Calculated properties

r2SCAN with HSE06 band edges gives Ga on the Sr site (Ga_Sr) in monoclinic SrGa₂O₄ (P2₁) (site 2a at 0.2 0 0.04) a zero-phonon line for hole capture in charge state 0 of 3.33 eV, a relaxation energy for hole capture in charge state 0 of 1.68 eV, a mean phonon energy ħω for hole capture at q = 0 of 41 meV, a S (Huang–Rhys, lower bound) for h⁺ capture at q = 0 of 40.8, a crossing-point barrier for nonradiative multiphonon hole capture by the center in charge state 0 of 0.41 eV and a peak emission energy Eem for hole capture at charge 0 (if radiative) of 1.65 eV.
r2SCAN with HSE06 band edges gives Li on Sr's site in Sr2Bi2O2S3 (C2/m) (in the growth that favours it most) an E_f(q = 0, EF = E_VBM) of 1.42 eV and an E_f(q = -1, EF = E_VBM) of 1.43 eV.
DD-RSH-CAM predicts that Bi on the Se site (Bi_Se) in monoclinic Bi₂O₂Se (C2/c) (remark: further charges may be stable) has a transition level ε(3+/+) measured from the VBM of 1.29 eV, a transition level ε(3+/+) measured down from the CBM of 0.36 eV, a transition level ε(+/-) measured from the VBM of 1.31 eV and a transition level ε(+/-) measured down from the CBM of 0.34 eV.
r2SCAN meta-GGA gives the (100) surface of A15 Mo3Sn (Pm-3n) (ending in Mo over Mo2Sn and, on the other side, ending in Mo2Sn over Mo) a surface energy γ̄ (mean of top and bottom surfaces) of 2.31 J m⁻² and a mean tensile surface stress τ (in-plane average) of 2.7 N/m.
DD-RSH-CAM gives a substitutional F impurity at the S site (F_S) in orthorhombic InS (Pnnm) a transition level ε(+/-) measured from the VBM of 1.89 eV and a transition level ε(+/-) measured down from the CBM of 0.51 eV.
r2SCAN meta-GGA predicts that a (101)-oriented orthorhombic YF₃ surface (Pnma) (outermost layer F, subsurface F, from the bulk band edges) has an EA of 1.05 eV.
r2SCAN+rVV10 with HSE06 band edges predicts that a substitutional Br impurity at the Se site (Br_Se) in triclinic YPSe₃S (P1̄) (site 2i at 0.43 0.26 0.38) has a zero-phonon line for hole capture in charge state 0 of 1.18 eV, a relaxation energy for hole capture in charge state 0 of 0.64 eV, a mean phonon energy ħω for hole capture at q = 0 of 17 meV, a S (Huang–Rhys, lower bound) for h⁺ capture at q = 0 of 36.4, a crossing-point barrier for nonradiative multiphonon hole capture by the center in charge state 0 of 0.12 eV and a peak emission energy Eem for hole capture at charge 0 (if radiative) of 0.54 eV.
r2SCAN meta-GGA predicts that a (111̄)-oriented monoclinic HgCdO₂ surface (C2/m) (outermost layer O, subsurface HgCd, from the bulk band edges) has a VBM depth below vacuum of 5.52 eV.
r2SCAN with HSE06 band edges predicts that Gd on Li's site in LiBO2 (I-42d) (remark: 4f levels left out) has a transition level ε(2-/3-) measured from the VBM of 8.63 eV, a transition level ε(2-/3-) measured down from the CBM of 0.59 eV, a transition level ε(3-/4-) measured from the VBM of 9.06 eV and a transition level ε(3-/4-) measured down from the CBM of 0.15 eV.
HSE06 hybrid DFT gives the (010) surface of Ca3Si2O7 (P21/c) (ending in Ca over Ca, Ca and 3 O, from the bulk band edges) a VBM depth below vacuum of 6.12 eV.
r2SCAN+rVV10 with HSE06 band edges predicts that a vacancy on the Se sublattice (V_Se) in rhombohedral MgAl₂Se₄ (R3̄m) (site 6c at 0 0 0.3) (remark: further charges may be stable) has a number of unpaired electrons in the +2 charge state of 0.00, a number of unpaired electrons in the +1 charge state of 1 and a number of unpaired electrons in the 0 charge state of 0.00.
r2SCAN meta-GGA predicts that the (100) surface of Ru2AlSn (Fm-3m) (ending in half a plane of AlSn over 2 Ru) has a Δz of surface Al (positive away from the slab center) of -0.38 angstrom and a Δz of surface Sn (positive away from the slab center) of -0.09 angstrom.
r2SCAN meta-GGA predicts that a neutral Cu vacancy in NiAs-type CuSn (P63/mmc) (Cu-rich) has an unrelaxed formation energy E_f of 0.63 eV and a total moment difference (final − initial) of 0.0 μ_B.
r2SCAN meta-GGA gives a (101)-oriented tetragonal Ba₄LaO₅ surface (I4) (outermost layer half a plane of O, subsurface Ba, O, Ba and O) a work function of 2.25 eV.
r2SCAN meta-GGA predicts that a dilute Se impurity in B2 FeRh (remark: it replaces Fe) has an enthalpy of solution at saturation of 1.69 eV and a change in volume on solute incorporation of 2.7 Å³ per solute atom.
r2SCAN+rVV10 gives a (100)-oriented orthorhombic La₆SnP₄ surface (Cmcm) (outermost layer La₆SnP₄, subsurface La₆SnP₄) a work function of 2.83 eV.